Calculated properties

We ran PBEsol+SOC on the (0001) surface of CrRh3 [P63/mmc] (8.4 Å film) (remark: doubtful: it includes the strain energy of another functional's geometry) and found that its specific surface energy is 2.6 J/m2.
We ran r2SCAN on the (100) tetragonal cadmium mercury selenide Cd4HgSe5 surface [I-4m2] (6.5 Å film) and found that its specific surface energy is 0.4 J/m2.
We ran HSE06 on the (110) tetragonal scandium indium aluminum nitride Sc2InAlN4 surface [P4mm] (6.7 Å film) and found that its specific surface energy is 1.0 J/m2.
We ran MACE-MPA-0 (machine-learned potential) on the (010) surface of orthorhombic ZrCuGa intermetallic [Pnma] (8.3 Å film) and found that its specific surface energy is 1.6 J/m2.
We ran PET-OMAD-S (machine-learned potential) on the (001) orthorhombic rubidium antimonide RbSb surface [P212121] (12.7 Å film) and found that its specific surface energy is 0.1 J/m2.
We ran HSE06 on the (100) tetragonal titanium tungsten boride Ti2WB2 surface [P4/mbm] (6.0 Å film) (remark: doubtful: it includes the strain energy of another functional's geometry) and found that its specific surface energy is 3.7 J/m2.
We ran PBEsol on the (11-20) surface of rhombohedral Rh3Co4 intermetallic [R-3m] (5.2 Å film) and found that its specific surface energy is 2.7 J/m2.
When the (100) tetragonal LaAgOSe surface [P4/nmm] (10.2 Å film) is calculated with vdW-DF2, the specific surface energy is 0.8 J/m2.
When the (010) surface of NbW [Cmmm] (11.3 Å film) is calculated with r2SCAN, the specific surface energy is 2.8 J/m2.
When the (101) surface of tetragonal Ta5W4Mo intermetallic [P4/mmm] (12.6 Å film) is calculated with EAM (force field), the specific surface energy is 2.7 J/m2.
We ran r2SCAN+SOC on the (001) surface of orthorhombic Zr2Sn intermetallic [Pnma] (9.1 Å film) (remark: doubtful: it includes the strain energy of another functional's geometry) and found that its specific surface energy is 1.8 J/m2.
We ran PET-MAD-S 1.6 (machine-learned potential) on the (100) surface of tetragonal Ti2Bi intermetallic [I4/mmm] (4.1 Å film) (remark: doubtful: the cells may differ in a second way, such as a distortion that only some of them made, so their differences needn't come from the stated change) and found that its specific surface energy is 1.3 J/m2.